Formula & Symmetry & Case & Functional & Mean radial displacement of the defect's first coordination shell (positive outward) [Å] & Displacement d$_{max}$ of the most displaced host atom [Å] \\
\hline
K$_{2}$HF & R-3m, #166 & neutral K vacancy, 52-atom cell & r2SCAN & 0.231 & 0.255 \\